Simulation summary

## CaPtSn (P31m)
r²SCAN+D3(BJ)-ATM+SOC results
D(E) averaged from about 0.4 eV below to about 0.4 eV above EF: 0.434 states/eV per atom